First-principles data

Formula; Space group; System; Functional; Result
ErZnTl (11-21) surface; P63/mmc, #194; Er termination above ZnTl and, on the other side, ZnTl termination above Er; DFT-r2SCAN; "surface energy γ̄ (mean of top and bottom surfaces) 1.17 J/m^2; average tensile surface stress (τ11 + τ22)/2 1.4 N/m"
TiTa3B4 (100) surface; Pmm2, #25; Ta2B2 termination above TiTaB2 and, on the other side, TiTaB2 termination above Ta2B2; DFT-r2SCAN; "surface energy γ̄ (mean of top and bottom surfaces) 3.51 J/m^2; average tensile surface stress (τ11 + τ22)/2 3.6 N/m"
Sr6CaZr(BO3)6 (10-11) surface; R-3, #148; O termination above B and, on the other side, Sr termination above 2 O; DFT-r2SCAN; "surface energy γ̄ (mean of top and bottom surfaces) 1.01 J/m^2; filled surface-state position with respect to the VB maximum 0.67 eV; average tensile surface stress (τ11 + τ22)/2 -0.1 N/m"
Pd3In7 (100) surface; Im-3m, #229; 4 In termination above 2 In and, on the other side, Pd termination above Pd4In4; DFT-r2SCAN; "surface energy γ̄ (mean of top and bottom surfaces) 1.04 J/m^2; average tensile surface stress (τ11 + τ22)/2 0.4 N/m"
In3Sn (001) surface; P4/mmm, #123; InSn termination above 2 In and, on the other side, 2 In termination above InSn; DFT-r2SCAN; "surface energy γ̄ (mean of top and bottom surfaces) 0.40 J/m^2; average tensile surface stress (τ11 + τ22)/2 1.4 N/m"
TiRhPtIn (101) surface; I-4m2, #119; Ti termination above Rh and, on the other side, Pt termination above In; DFT-r2SCAN; "surface energy γ̄ (mean of top and bottom surfaces) 1.93 J/m^2; average tensile surface stress (τ11 + τ22)/2 1.1 N/m"
CeSn3 (110) surface; Pm-3m, #221; 2 Sn termination above CeSn and, on the other side, CeSn termination above 2 Sn; DFT-r2SCAN; "surface energy γ̄ (mean of top and bottom surfaces) 0.72 J/m^2; average tensile surface stress (τ11 + τ22)/2 0.7 N/m"
cubic quadruple perovskite BiMn7O12 (100) surface; -; a half layer of O termination above 2 O and 4 Mn and, on the other side, a half layer of O termination above BiMn3O4; DFT-r2SCAN; "surface energy γ̄ (mean of top and bottom surfaces) 1.23 J/m^2; average tensile surface stress (τ11 + τ22)/2 2.2 N/m"
ScMgAu2Zn2; P-3m1; (10-11) surface, ending in Sc over Zn and, on the other side, ending in Zn over Au; DFT-r2SCAN; "surface energy γ̄ (mean of top and bottom surfaces) 1.29 J/m^2; average tensile surface stress (τ11 + τ22)/2 0.8 N/m"
Na2OsO4 (11-20) surface; P-62m, #189; Na3O2 termination above O and, on the other side, 2 Na termination above 2 O; DFT-r2SCAN; "surface energy γ̄ (mean of top and bottom surfaces) 0.51 J/m^2; empty surface state depth below EC 0.21 eV; average tensile surface stress (τ11 + τ22)/2 0.1 N/m"
SrIn4 (101) surface; I4/mmm, #139; Sr termination above In and, on the other side, In termination above In and In; DFT-r2SCAN; "surface energy γ̄ (mean of top and bottom surfaces) 0.57 J/m^2; average tensile surface stress (τ11 + τ22)/2 0.8 N/m"
Ag2HgSnTe2S2 (010) surface; Fmm2, #42; HgSnS2 termination above Ag2Te2 and, on the other side, Ag2Te2 termination above HgSnS2; r2SCAN+rVV10; "surface energy γ̄ (mean of top and bottom surfaces) 0.41 J/m^2; average tensile surface stress (τ11 + τ22)/2 1.1 N/m"
EuPdGa3; Cmcm; (001) surface, ending in EuPdGa over 2 Ga and, on the other side, ending in 2 Ga over EuPdGa; DFT-r2SCAN; "surface energy γ̄ (mean of top and bottom surfaces) 1.19 J/m^2; average tensile surface stress (τ11 + τ22)/2 0.4 N/m"
TiV3N4 (100) surface; Pm-3m, #221; V2N2 termination above TiVN2 and, on the other side, TiVN2 termination above V2N2; DFT-r2SCAN; "surface energy γ̄ (mean of top and bottom surfaces) 1.43 J/m^2; average tensile surface stress (τ11 + τ22)/2 4.3 N/m"
ScMn4Al8; I4/mmm; (101) surface, ending in half a plane of Al over Al and Mn2Al2 and, on the other side, ending in half a plane of Al over ScMn2Al2; DFT-r2SCAN; "surface energy γ̄ (mean of top and bottom surfaces) 1.68 J/m^2; average tensile surface stress (τ11 + τ22)/2 0.2 N/m"
ScZrCo2Al; Imm2; (011) surface, ending in ScCo over Al and, on the other side, ending in ZrCo over Al; DFT-r2SCAN; "surface energy γ̄ (mean of top and bottom surfaces) 1.91 J/m^2; average tensile surface stress (τ11 + τ22)/2 1.2 N/m"
EuAg5 (10-11) surface; P6/mmm, #191; a half layer of Ag termination above Ag and Ag and, on the other side, a half layer of Ag termination above EuAg2; DFT-r2SCAN; "surface energy γ̄ (mean of top and bottom surfaces) 0.91 J/m^2; average tensile surface stress (τ11 + τ22)/2 0.6 N/m"
Sr2ZnAl3; Cm; (20-1) surface, ending in Sr over Al and Al and, on the other side, ending in Sr over Al and Zn; DFT-r2SCAN; "surface energy γ̄ (mean of top and bottom surfaces) 0.61 J/m^2; average tensile surface stress (τ11 + τ22)/2 0.7 N/m"
ThCr2Si2-type SrPd2Sb2 (101) surface; -; Sr termination above Pd and, on the other side, Pd termination above Sb; DFT-r2SCAN; "surface energy γ̄ (mean of top and bottom surfaces) 0.77 J/m^2; average tensile surface stress (τ11 + τ22)/2 0.7 N/m"
Y3Ru4Ge13; Pm-3n; (100) surface, ending in YGe3 (out of Y2Ge5) over 2 Ge and, on the other side, ending in YGe2 (out of Y2Ge5) over 2 Ge; DFT-r2SCAN; "surface energy γ̄ (mean of top and bottom surfaces) 1.25 J/m^2; average tensile surface stress (τ11 + τ22)/2 0.7 N/m"
C15b YMgNi4 (111) surface; -; a half layer of Mg termination above Ni and, on the other side, a half layer of Mg termination above 3 Ni; DFT-r2SCAN; "surface energy γ̄ (mean of top and bottom surfaces) 1.84 J/m^2; average tensile surface stress (τ11 + τ22)/2 1.5 N/m"
Zr3TiO8 (112) surface; I-42m, #121; 2 O termination above O and, on the other side, O termination above O and 2 O; DFT-r2SCAN; "surface energy γ̄ (mean of top and bottom surfaces) 1.27 J/m^2; average tensile surface stress (τ11 + τ22)/2 4.3 N/m"
CeB2O4Cl (011) surface; P-1, #2; O termination above BO; r2SCAN+U; "surface energy γ̄ (mean of top and bottom surfaces) 0.49 J/m^2; filled surface-state position with respect to the VB maximum 0.54 eV; average tensile surface stress (τ11 + τ22)/2 -0.4 N/m"
SrPdIn4 (010) surface; Cmcm, #63; In termination above Sr and, on the other side, 2 In termination above In; DFT-r2SCAN; "surface energy γ̄ (mean of top and bottom surfaces) 0.76 J/m^2; average tensile surface stress (τ11 + τ22)/2 0.2 N/m"
Ti3SnC (021) surface; Cmcm, #63; Ti termination above Sn and, on the other side, Ti termination above C and Ti; DFT-r2SCAN; "surface energy γ̄ (mean of top and bottom surfaces) 2.02 J/m^2; average tensile surface stress (τ11 + τ22)/2 1.4 N/m"
RuSbAs; Pmn21; (011) surface, ending in half a plane of Sb over As and, on the other side, ending in half a plane of Sb over Sb and Ru; DFT-r2SCAN; "surface energy γ̄ (mean of top and bottom surfaces) 1.34 J/m^2; average tensile surface stress (τ11 + τ22)/2 0.8 N/m"
Zr6Co7Al16 (110) surface; Fm-3m, #225; Zr2Co3Al8 termination above 2 Al and, on the other side, 2 Al termination above 2 Zr; DFT-r2SCAN; "surface energy γ̄ (mean of top and bottom surfaces) 2.01 J/m^2; average tensile surface stress (τ11 + τ22)/2 2.0 N/m"
C13H9MnNO5; Imma; (110) surface, ending in 3 H (out of C2H3) over O, 2 C (out of 3 C), CONH, H, 3 C, C2H2 (out of C2H3) and C and, on the other side, ending in H (out of C2H3) over O, H, C (out of 3 C), 2 C (out of C2H3) and C; r2SCAN+rVV10; "surface energy γ̄ (mean of top and bottom surfaces) 0.25 J/m^2; average tensile surface stress (τ11 + τ22)/2 0.3 N/m"
CaAu2Si2 (101) surface; I4/mmm, #139; Au termination above Si and, on the other side, Ca termination above Au; DFT-r2SCAN; "surface energy γ̄ (mean of top and bottom surfaces) 0.99 J/m^2; average tensile surface stress (τ11 + τ22)/2 0.9 N/m"
Cu7Ag (100) surface; P4/mmm, #123; Cu3Ag termination above 4 Cu and, on the other side, 4 Cu termination above Cu3Ag; DFT-r2SCAN; "surface energy γ̄ (mean of top and bottom surfaces) 1.66 J/m^2; average tensile surface stress (τ11 + τ22)/2 1.4 N/m"
Ta4Nb5In (001) surface; P4/mmm, #123; In termination above Nb and, on the other side, Nb termination above Ta; DFT-r2SCAN; "surface energy γ̄ (mean of top and bottom surfaces) 1.62 J/m^2; average tensile surface stress (τ11 + τ22)/2 3.3 N/m"
Sc5SiS5 (001) surface; C2/m, #12; ScS termination above Sc and, on the other side, S termination above ScS; DFT-r2SCAN; "surface energy γ̄ (mean of top and bottom surfaces) 0.97 J/m^2; average tensile surface stress (τ11 + τ22)/2 0.2 N/m"